Computed values

| Compound | Case | Theory | Remark | 0 K thermochemical limit for the reaction [eV] |
|---|---|---|---|---|
| gas-phase dissociative electron attachment e⁻ + GaMe2(vinyl) → GaMe2⁻ + C2H3 | - | ωB97M-V//ωB97X-D3(BJ) | not checked against measurements | 2.64 |
| gas-phase ion-pair formation e⁻ + Si(OH)(OtBu) → Si(OtBu)⁺ + OH⁻ + e⁻ | - | r2SCAN-D4//ωB97X-D3(BJ) | not checked against measurements | 9.51 |
| the gas-phase dissociative electron attachment e⁻ + SnHMe2 → SnMe2⁻ + H | - | B2GP-PLYP-D3(BJ)//ωB97X-D3(BJ) | not checked against measurements | 1.13 |
| dissociative electron capture by gaseous WO2(NH2) to give WO(NH2)⁻ and atomic oxygen | - | B2GP-PLYP-D3(BJ)//ωB97X-D3(BJ) | not checked against measurements; a ground state's spin is unsure | 6.44 |
| gas-phase Ni(CO)⁺ production via e⁻ + Ni(CO)(N2) → Ni(CO)⁺ + N2 + 2e⁻ | - | ωB97M-V//ωB97X-D3(BJ) | not checked against measurements; unsure, as CCSD(T) disagrees | 8.13 |
| gas-phase electron-impact ion-pair formation CH2ClCH2Cl + e⁻ → CH2Cl⁺ + CH2Cl⁻ + e⁻ | parent molecule: 1,2-dichloroethane | ωB97M-V//ωB97X-D3(BJ) | not checked against measurements | 11.68 |
| the gas-phase dissociative electron attachment e⁻ + Nb(O)H2 → Nb(O)H⁻ + H | - | B2GP-PLYP-D3(BJ)//ωB97X-D3(BJ) | not checked against measurements; a ground state's spin is unsure | 1.88 |
| gas-phase BCl2⁺ production via e⁻ + BCl2(NSi2H6) → BCl2⁺ + NSi2H6 + 2e⁻ | - | CCSD(T)//ωB97X-D3(BJ) | not checked against measurements | 13.22 |
| gas-phase ion-pair formation e⁻ + Mo(NtBu)2Br → Mo(NtBu)Br⁻ + NtBu⁺ (rearranged) + e⁻ | - | r2SCAN-D4//ωB97X-D3(BJ) | not checked against measurements | 9.40 |
| gas-phase ion-pair formation e⁻ + Ta(NtBu)(NMe2)3 → Ta(NMe2)3⁺ + NtBu⁻ + e⁻ | - | PBE0-D3(BJ)//ωB97X-D3(BJ) | not checked against measurements | 10.73 |
| gas-phase ion-pair formation e⁻ + Co(CO)2(NO)(NCMe) → Co(CO)2(NCMe)⁺ + NO⁻ + e⁻ | NCMe: acetonitrile | r2SCAN-D4//ωB97X-D3(BJ) | not checked against measurements | 8.41 |
| dissociative ionization of gas-phase HfH2Cl2 by electron impact to give HfHCl2⁺ + H + 2e⁻ | - | B2GP-PLYP-D3(BJ)//ωB97X-D3(BJ) | not checked against measurements | 10.79 |
| the gas-phase ion-pair formation e⁻ + Si(allyl)F3 → Si(allyl)F2⁺ + F⁻ + e⁻ | - | B2GP-PLYP-D3(BJ)//ωB97X-D3(BJ) | not checked against measurements | 10.83 |
| the gas-phase dissociative electron attachment e⁻ + CH3C≡CH → CH3CC⁻ + H | parent molecule: propyne | r2SCAN-D4//ωB97X-D3(BJ) | not checked against measurements | 2.94 |
| dissociative electron attachment to gas-phase SiF(OH) forming OH⁻ and SiF | - | B2GP-PLYP-D3(BJ)//ωB97X-D3(BJ) | not checked against measurements | 3.72 |
| gas-phase electron-impact dissociative ionization InH(NH2)2 + e⁻ → H⁺ + In(NH2)2 + 2e⁻ | - | ωB97M-V//ωB97X-D3(BJ) | not checked against measurements | 16.53 |
| gas-phase dissociative electron attachment e⁻ + Cu(acac)(CNMe) → Cu(CNMe) + acac⁻ | CNMe: methyl isocyanide, acac: acetylacetonato | r2SCAN-D4//ωB97X-D3(BJ) | not checked against measurements | 1.83 |
| process e⁻ + BCl2(OH) → BCl(OH)⁻ + Cl (DEA, gas phase, product anion as loosely associated fragments) | - | B2GP-PLYP-D3(BJ)//ωB97X-D3(BJ) | not checked against measurements | 3.15 |
| reaction GeH3(CF3)(g) + e⁻ → GeH3(g) + CF3⁺(g) + 2e⁻ | - | CCSD(T)//ωB97X-D3(BJ) | not checked against measurements | 12.34 |
| the gas-phase dissociative electron attachment e⁻ + BH2(iPr) → BH(iPr) + H⁻ | - | PBE0-D3(BJ)//ωB97X-D3(BJ) | not checked against measurements | 3.68 |
| the gas-phase dissociative electron attachment e⁻ + Ta(NtBu)(NEt2) → Ta(NEt2)⁻ + NtBu | - | r2SCAN-D4//ωB97X-D3(BJ) | not checked against measurements | 5.58 |
| electron-induced heterolytic cleavage SOF4 → SOF3⁺ + F⁻ in the gas phase | - | ωB97M-V//ωB97X-D3(BJ) | not checked against measurements | 9.03 |
| the gas-phase dissociative ionization e⁻ + MeSH → CH3⁺ + SH + 2 e⁻ | parent molecule: methanethiol | B2GP-PLYP-D3(BJ)//ωB97X-D3(BJ) | not checked against measurements | 12.80 |
| the gas-phase dissociative ionization e⁻ + PCl2 → PCl⁺ + Cl + 2 e⁻ | - | B2GP-PLYP-D3(BJ)//ωB97X-D3(BJ) | not checked against measurements | 12.39 |